Computed values

Calculations on TiSnO4 [Pnc2] with rSCAN yield a calculated direct gap E_g,dir of 3.472 eV. With PBE0@PBE, we obtain for cubic perovskite potassium magnesium fluoride [#221] ((001)-plane biaxial strain: +1.2%) a calculated direct gap E_g,dir of 10.13 eV. With SCAN, we obtain for rhombohedral molybdenum disulfide ((0001)-plane biaxial strain: +2.25%) a calculated direct gap E_g,dir of 1.595 eV. With GGA-PBEsol, we obtain for Ge7Si [#156] (remark: doubtful: the gap is so narrow that the bands may be crossed or inverted) a calculated direct gap E_g,dir of 0.056 eV.